Calculated properties

Substitutional W on the Lu site (13-fold site) in hexagonal Lu8Te [P-62m, #189] (on 1 of 24 sublattice sites) was studied in DFT (r2SCAN), where its average DOS within approximately ±0.4 eV of the Fermi level equals 0.854 states/eV per atom. Fe [Fm-3m] was studied in revPBE (remark: doubtful), where its average DOS within approximately ±0.4 eV of the Fermi level equals 1.623 states/eV per atom. Within rSCAN, hexagonal ZrN (zirconium nitride) [P63/mmc, #194] is found to have an average DOS within approximately ±0.4 eV of the Fermi level of 0.256 states/eV per atom. cubic PdAsSe [P213, #198] was studied in WC, where its average DOS within approximately ±0.4 eV of the Fermi level equals 0.430 states/eV per atom. trigonal Ga6PN2As3 [P31m, #157] was studied in DFT (PBE), where its average DOS within approximately ±0.4 eV of the Fermi level equals 0.077 states/eV per atom, its Voigt–Reuss–Hill shear modulus equals 45.17 GPa, its Young's modulus (Voigt–Reuss–Hill average) equals 114.3 GPa, its frequency of the highest optical mode at Γ in the computed cell equals 531.2 cm⁻¹ and its energy of mixing ΔE_mix (reference states: Ga2PAs and Ga2NAs, both in space group P3m1) equals -15.01 meV per atom. Ir substituting for Pt in MnPtPd2Ni4 [P4mm] (1 in 4) was studied in r²SCAN+rVV10, where its average DOS within approximately ±0.4 eV of the Fermi level equals 0.907 states/eV per atom, its spin polarisation near the Fermi level equals -55.37 %, its net μ_spin per cell equals 33.32 μB and its maximum spin magnetic moment on a single atom equals 3.830 μB. Within r²SCAN+rVV10, substitutional Ag on the Pd site in kotulskite (palladium monotelluride) [P63/mmc, #194] (on 1 of 16 sublattice sites) is found to have an average DOS within approximately ±0.4 eV of the Fermi level of 0.498 states/eV per atom. Substitutional Pd on the Cu site (next to 4 Cu and 8 Ni) in tetragonal Cu3MnNi4 [I4/mmm, #139] (16.7% Pd-doped) was studied in PW91 (remark: doubtful), where its average DOS within approximately ±0.4 eV of the Fermi level equals 0.932 states/eV per atom and its spin polarisation near the Fermi level equals -25.22 %. Within DFT-LDA, substitutional Co on the Pt site in orthorhombic NiPdPtFe [Pmmm, #47] (25% Co-doped) is found to have an average DOS within approximately ±0.4 eV of the Fermi level of 0.976 states/eV per atom, a spin polarisation near the Fermi level of -45.96 %, a net μ_spin per cell of 19.02 μB and a maximum spin magnetic moment on a single atom of 2.982 μB. The neutral H interstitial in hexagonal AlTi2N [P63/mmc, #194] (periodic cell with 32 atoms) was studied in DFT (PBEsol), where its average DOS within approximately ±0.4 eV of the Fermi level equals 0.438 states/eV per atom. Within DFT (r2SCAN), a neutral Si vacancy (next to 4 Ni, 2 Pt and 2 Si) in orthorhombic NiPtSi2 [Pmc21, #26] (periodic cell with 32 atoms) is found to have an average DOS within approximately ±0.4 eV of the Fermi level of 0.240 states/eV per atom. Within DFT (PBEsol), substitutional Fe on the Al site (next to 4 Ir, 1 Ni and 3 Ru) in rhombohedral Al4NiIr2Ru [R-3m, #166] (25% Fe-doped) is found to have an average DOS within approximately ±0.4 eV of the Fermi level of 0.523 states/eV per atom, a spin polarisation near the Fermi level of -23.18 %, a net μ_spin per cell of 3.982 μB and a maximum spin magnetic moment on a single atom of 2.974 μB. α-tin was studied in DFT (PBE), where its average DOS within approximately ±0.4 eV of the Fermi level equals 0.106 states/eV per atom and its frequency of the highest optical mode at Γ in the computed cell equals 174.1 cm⁻¹. Substitutional Si on the C site (next to 3 Hf and 3 Ti) in monoclinic Hf2Ti3C2N3 [Cm, #8] (25% Si-doped) was studied in DFT (PBEsol), where its average DOS within approximately ±0.4 eV of the Fermi level equals 0.336 states/eV per atom. Within DFT-LDA, As substituting for Ge (site 4 of 4) in Si3CGe2 [Cm] (8.33% As) is found to have an average DOS within approximately ±0.4 eV of the Fermi level of 0.122 states/eV per atom. Co substituting for Ni in MoNiP [P-62m] (1 in 9) was studied in DFT (r2SCAN), where its average DOS within approximately ±0.4 eV of the Fermi level equals 0.594 states/eV per atom. HfZrNbN3 [I4mm] was studied in DFT (PBE) (remark: doubtful), where its average DOS within approximately ±0.4 eV of the Fermi level equals 0.313 states/eV per atom. hexagonal PtFeAs [P-62m, #189] was studied in DFT (PBEsol), where its average DOS within approximately ±0.4 eV of the Fermi level equals 1.008 states/eV per atom, its spin polarisation near the Fermi level equals -59.04 % and its maximum spin magnetic moment on a single atom equals 2.602 μB. Within DFT (r2SCAN), substitutional Mo on the Ti site in rhombohedral ordered Zr0.5Ti0.5N [R-3m, #166] (on 1 of 7 sublattice sites) is found to have an average DOS within approximately ±0.4 eV of the Fermi level of 0.401 states/eV per atom. A neutral Au vacancy in AuCuAl4 [Cccm] (36-atom cell) was studied in WC, where its average DOS within approximately ±0.4 eV of the Fermi level equals 0.363 states/eV per atom. Within DFT (PBEsol), tetragonal TaSTe [I-4m2, #119] (remark: doubtful) is found to have an average DOS within approximately ±0.4 eV of the Fermi level of 0.631 states/eV per atom. Within DFT (PBE), substitutional Ge on the Sb site (next to 1 B and 3 Ga) in rhombohedral GaBSb2 [R3m, #160] (7.14% Ge-doped) is found to have an average DOS within approximately ±0.4 eV of the Fermi level of 0.114 states/eV per atom. Substitutional S on the P site (next to 3 Ta and 3 W) in trigonal MoWTaP3 [P3m1, #156] (on 1 of 12 sublattice sites) was studied in r²SCAN+D3(BJ)+SOC, where its average DOS within approximately ±0.4 eV of the Fermi level equals 0.418 states/eV per atom. CuPt-ordered InAs0.5Sb0.5 was studied in DFT (PBEsol), where its average DOS within approximately ±0.4 eV of the Fermi level equals 0.055 states/eV per atom. Substitutional Si on the Ga site in tetragonal GaLiNaH2 [I4mm, #107] (on 1 of 5 sublattice sites) was studied in PBE+D4, where its average DOS within approximately ±0.4 eV of the Fermi level equals 0.113 states/eV per atom. Substitutional Si on the Ga site (site 3 of 3) in orthorhombic Ga4Mo3Ti3 [Amm2, #38] (25% Si-doped) was studied in PW91, where its average DOS within approximately ±0.4 eV of the Fermi level equals 0.468 states/eV per atom. Substitutional Cl on the S site (next to 3 Zr) in hexagonal VZrS4 [P-6m2, #187] (+1% (0001) epitaxial strain, dopant fraction 1/16) was studied in PBE+D3(BJ), where its average DOS within approximately ±0.4 eV of the Fermi level equals 0.470 states/eV per atom, its spin polarisation near the Fermi level equals -23.71 %, its net μ_spin per cell equals 2.327 μB and its maximum spin magnetic moment on a single atom equals 0.725 μB. Within rev-vdW-DF2, a neutral N vacancy (site 1 of 2) in trigonal WHfN [P31m, #157] (periodic cell with 27 atoms) is found to have an average DOS within approximately ±0.4 eV of the Fermi level of 0.413 states/eV per atom. Within DFT (r2SCAN), substitutional B on the C site in AlZr2C MAX phase (25% B-doped) (remark: doubtful: the average over energy may be far from the value at the Fermi level itself, and can even change the other way) is found to have an average DOS within approximately ±0.4 eV of the Fermi level of 0.447 states/eV per atom. Substitutional Ir on the Rh site in cubic GaRhLi2 [F-43m, #216] (on 1 of 8 sublattice sites) was studied in DFT (r2SCAN), where its average DOS within approximately ±0.4 eV of the Fermi level equals 0.306 states/eV per atom. Within DFT (PBE), a neutral Zr vacancy in tetragonal ordered Hf0.25Zr0.5Ti0.25N [P4/mmm, #123] (periodic cell with 32 atoms) is found to have an average DOS within approximately ±0.4 eV of the Fermi level of 0.377 states/eV per atom. The neutral H interstitial in monoclinic Zr4HfC2N3 [Cm, #8] (periodic cell with 30 atoms) was studied in DFT (PBE), where its average DOS within approximately ±0.4 eV of the Fermi level equals 0.260 states/eV per atom.